Computed values

We ran DFT-PBE on Fe5ZnO8 in F-43m, cubic (+2.4% uniaxial strain along [110]) and found that its magnetic moment is 1.00 Bohr magnetons per atom. In experiments on unstrained Zn0.5Fe2.5O4 (alloy, spinel, Fd-3m), the saturation moment per atom is 0.829 μB. When AgMnF4 in Pbcn, orthorhombic is calculated with DFT-r2SCAN, the magnetic moment is 0.67 Bohr magnetons per atom. When Ca2Fe21B6 in Fm-3m is calculated with DFT-PBE, the magnetic moment is 1.51 Bohr magnetons per atom. We ran DFT-PBEsol on Y166 in P6/mmm, hexagonal and found that its magnetic moment is 1.00 Bohr magnetons per atom. When MnNiO2 in C2/m, monoclinic is calculated with DFT-PBEsol, the magnetic moment is 0.00 Bohr magnetons per atom. We ran DFT-PBE on V2Cr2W2Si5 in Ibam, orthorhombic and found that its magnetic moment is 0.15 Bohr magnetons per atom. When CuZn5O6 in P3m1 is calculated with vdW-DF-C09, the magnetic moment is 0.00 Bohr magnetons per atom. When Fe3P2O10 in C2/m, monoclinic (+1% uniaxial strain along [100]) is calculated with BLYP, the magnetic moment is 0.78 Bohr magnetons per atom. We ran PBE+U on La2TiFeO6 in P4/mmm (remark: doubtful) and found that its magnetic moment is 0.42 Bohr magnetons per atom. We ran DFT-PBE on CoAgBr2 in R3m, rhombohedral and found that its magnetic moment is 0.51 Bohr magnetons per atom. We ran DFT-PBE on Zr2V3Au3 in P63/mcm, hexagonal and found that its magnetic moment is 0.00 Bohr magnetons per atom. We ran DFT-PBE on NiMn2Se4 in Fd-3m, cubic (-1.5% uniaxial strain along [001]) (remark: doubtful) and found that its magnetic moment is 0.83 Bohr magnetons per atom. When Sr3VSnO7 in I4mm, tetragonal is calculated with DFT-r2SCAN, the magnetic moment is 0.00 Bohr magnetons per atom. When CoNi in Pm-3m is calculated with DFT (LDA), the magnetic moment is 1.11 Bohr magnetons per atom. Measurements on Co0.5Ni0.5 (alloy, Fm-3m) find a saturation moment per atom of 1.14 μB. We ran PBE+U on Na3LiMn2O6 in P-31m, trigonal and found that its magnetic moment is 0.50 Bohr magnetons per atom. When LiSrTiH6 in F-43m is calculated with DFT (LDA), the magnetic moment is 0.11 Bohr magnetons per atom.